{"compound": "tetragonal Pt9Pd2Mn", "space_group": "P4/mmm, No. 123", "method": "r2SCAN", "resistivity times mean free path along worst axis [×10⁻¹⁶ Ω m²]": 8.49, "spin polarisation of current [%]": 20}
{"compound": "orthorhombic FePt2Ge", "space_group": "Fmmm, No. 69", "method": "r2SCAN", "resistivity times mean free path along worst axis [×10⁻¹⁶ Ω m²]": 32.3}
{"compound": "orthorhombic Sn4CuY2", "space_group": "Amm2, No. 38", "method": "r2SCAN", "resistivity times mean free path along worst axis [×10⁻¹⁶ Ω m²]": 52.0}
{"compound": "V2CrNi", "space_group": "P4/mmm", "method": "r2SCAN", "resistivity times mean free path along worst axis [×10⁻¹⁶ Ω m²]": 17.4, "spin polarisation of current [%]": 1}
{"compound": "tetragonal Pt4Pd3Ge", "space_group": "I4/mmm, No. 139", "method": "r2SCAN", "resistivity times mean free path along worst axis [×10⁻¹⁶ Ω m²]": 22.5}
{"compound": "tetragonal MgLa2Si2", "space_group": "P4/mbm, No. 127", "method": "r2SCAN", "resistivity times mean free path along worst axis [×10⁻¹⁶ Ω m²]": 37.8}
{"compound": "monoclinic TiTeSe", "space_group": "P2_1/m, No. 11", "method": "r2SCAN+rVV10", "resistivity times mean free path along worst axis [×10⁻¹⁶ Ω m²]": 189}
{"compound": "tetragonal YC2", "space_group": "I4/mmm, No. 139", "method": "r2SCAN", "resistivity times mean free path along worst axis [×10⁻¹⁶ Ω m²]": 12.4}
{"compound": "monoclinic Ca2Sr5", "space_group": "C2/m, No. 12", "method": "r2SCAN", "resistivity times mean free path along worst axis [×10⁻¹⁶ Ω m²]": 30.9, "spin polarisation of current [%]": 8}
{"compound": "orthorhombic Al3Au4Zr2", "space_group": "Cmce, No. 64", "method": "r2SCAN", "resistivity times mean free path along worst axis [×10⁻¹⁶ Ω m²]": 40.4, "spin polarisation of current [%]": -6}
{"compound": "rhombohedral ZnCo4Ge2", "space_group": "R-3m, No. 166", "method": "r2SCAN", "resistivity times mean free path along worst axis [×10⁻¹⁶ Ω m²]": 14.2}
{"compound": "Pt3Zn7", "space_group": "C2/m", "method": "r2SCAN", "resistivity times mean free path along worst axis [×10⁻¹⁶ Ω m²]": 11.7}
{"compound": "orthorhombic Al3MnSc4", "space_group": "Pmmm, No. 47", "method": "r2SCAN", "resistivity times mean free path along worst axis [×10⁻¹⁶ Ω m²]": 54.7}
{"compound": "orthorhombic Al5Ag7La", "space_group": "Imm2, No. 44", "method": "r2SCAN", "resistivity times mean free path along worst axis [×10⁻¹⁶ Ω m²]": 22.1}
{"compound": "tetragonal PdRhCaP2", "space_group": "I-4m2, No. 119", "method": "r2SCAN", "resistivity times mean free path along worst axis [×10⁻¹⁶ Ω m²]": 27.2}
{"compound": "rhombohedral ZnPd2RhSc4", "space_group": "R-3m, No. 166", "method": "r2SCAN", "resistivity times mean free path along worst axis [×10⁻¹⁶ Ω m²]": 12.1}
{"compound": "Sn5Sb4Se", "space_group": "I4/mmm", "method": "r2SCAN+rVV10", "resistivity times mean free path along worst axis [×10⁻¹⁶ Ω m²]": 15.6}
{"compound": "Ca3Pd7B2", "space_group": "R-3m", "method": "r2SCAN", "resistivity times mean free path along worst axis [×10⁻¹⁶ Ω m²]": 43.5}
{"compound": "Pt3Cu3Ga2", "space_group": "Pmmm", "method": "r2SCAN", "resistivity times mean free path along worst axis [×10⁻¹⁶ Ω m²]": 21.1}
{"compound": "YMg5Ir", "space_group": "Cmcm", "method": "r2SCAN", "resistivity times mean free path along worst axis [×10⁻¹⁶ Ω m²]": 31.1}
{"compound": "tetragonal Pd12Fe3Cr", "space_group": "P4/mmm, No. 123", "method": "r2SCAN", "resistivity times mean free path along worst axis [×10⁻¹⁶ Ω m²]": 20.5, "spin polarisation of current [%]": 46}
{"compound": "orthorhombic AuPtLa2", "space_group": "Pmc2_1, No. 26", "method": "r2SCAN", "resistivity times mean free path along worst axis [×10⁻¹⁶ Ω m²]": 23.8}
{"compound": "tetragonal Al5CuLa", "space_group": "P4/mmm, No. 123", "method": "r2SCAN", "resistivity times mean free path along worst axis [×10⁻¹⁶ Ω m²]": 20.3}
{"compound": "tetragonal Cu4LaSb3", "space_group": "P4/mmm, No. 123", "method": "r2SCAN", "resistivity times mean free path along worst axis [×10⁻¹⁶ Ω m²]": 38.9}
{"compound": "orthorhombic ZnNi6B3", "space_group": "Cmc2_1, No. 36", "method": "r2SCAN", "resistivity times mean free path along worst axis [×10⁻¹⁶ Ω m²]": 34.9}
{"compound": "monoclinic Ga2ZnY2", "space_group": "C2/m, No. 12", "method": "r2SCAN", "resistivity times mean free path along worst axis [×10⁻¹⁶ Ω m²]": 33.8, "spin polarisation of current [%]": 11}
{"compound": "tetragonal Fe2HoGe2", "space_group": "I4/mmm, No. 139", "method": "r2SCAN", "resistivity times mean free path along worst axis [×10⁻¹⁶ Ω m²]": 20.5, "spin polarisation of current [%]": 65}
{"compound": "orthorhombic MgLa3N", "space_group": "Cmmm, No. 65", "method": "r2SCAN+rVV10", "resistivity times mean free path along worst axis [×10⁻¹⁶ Ω m²]": 28.1}
{"compound": "Sc3TaCo4", "space_group": "Pmmm", "method": "r2SCAN", "resistivity times mean free path along worst axis [×10⁻¹⁶ Ω m²]": 29.2, "spin polarisation of current [%]": 54}
{"compound": "monoclinic PtPdLa2", "space_group": "P2_1/m, No. 11", "method": "r2SCAN", "resistivity times mean free path along worst axis [×10⁻¹⁶ Ω m²]": 17.2}
{"compound": "tetragonal NiCoBaGe2", "space_group": "I-4m2, No. 119", "method": "r2SCAN", "resistivity times mean free path along worst axis [×10⁻¹⁶ Ω m²]": 61.8}
{"compound": "tetragonal Sn6YCa", "space_group": "P4/mmm, No. 123", "method": "r2SCAN", "resistivity times mean free path along worst axis [×10⁻¹⁶ Ω m²]": 13.7}